Simulation summary

Formula, Symmetry, Case, Method, Result
hexagonal Al2Ti, "P6222, hexagonal", -, HSE06, DOS near EF (about ±0.2 eV) 0.724 states/eV per atom
tetragonal Ag3PdSc4, "P4/mmm, tetragonal", -, MS2, DOS near EF (about ±0.2 eV) 0.729 states/eV per atom
cubic NiInSb, "F-43m, cubic", -, WC, DOS near EF (about ±0.2 eV) 0.375 states/eV per atom; mean magnitude of the group velocity on the Fermi surface 7.432 10⁵ m/s
Ta2AgPt5, P4/mmm, -, r2SCAN, DOS near EF (about ±0.2 eV) 0.346 states/eV per atom
RuIr3, P-6m2, -, HISS, DOS near EF (about ±0.2 eV) 0.806 states/eV per atom; mean magnitude of the group velocity on the Fermi surface 6.342 10⁵ m/s
tetragonal Co2LaB2, "I4/mmm, tetragonal", -1% biaxial strain in the (001) plane, PBEsol, DOS near EF (about ±0.2 eV) 0.447 states/eV per atom; unscreened plasma energy averaged over polarisation directions 3.990 eV; in-plane Drude plasma frequency 3.666 eV; unscreened plasma frequency along c 4.571 eV; direction-averaged ρλ 13.25 10⁻¹⁶ Ω m²; basal-plane resistivity scaling figure of merit (ρ0λ) 15.20 10⁻¹⁶ Ω m²
tetragonal NiRhAl4, "I4/mmm, tetragonal", on the lattice of Mg4RhNi, AM05, DOS near EF (about ±0.2 eV) 0.469 states/eV per atom
trigonal Pt2ZrSe6, "P-3m1, trigonal", -, HSE06+D3(BJ), DOS near EF (about ±0.2 eV) 0.100 states/eV per atom; Voigt–Reuss–Hill shear modulus 42.21 GPa; polycrystalline Young's modulus (Hill) 102.5 GPa; C11 176.8 GPa; C12 48.31 GPa; C13 28.90 GPa
Ga2Al2N3As, Pmm2, -, LDA+SOC, DOS near EF (about ±0.2 eV) 0.106 states/eV per atom
tetragonal VW2Nb3, "P4/mmm, tetragonal", -, LDA, DOS near EF (about ±0.2 eV) 0.984 states/eV per atom
cubic CoRuMgSi, "F-43m, cubic", -, PBEsol, DOS near EF (about ±0.2 eV) 0.587 states/eV per atom; mean magnitude of the group velocity on the Fermi surface 4.295 10⁵ m/s; Voigt–Reuss–Hill shear modulus 95.90 GPa; polycrystalline Young's modulus (Hill) 247.4 GPa; C11 334.2 GPa; C12 127.3 GPa
orthorhombic Zn3Pt3Mg2, "Amm2, orthorhombic", -, r2SCAN, DOS near EF (about ±0.2 eV) 0.227 states/eV per atom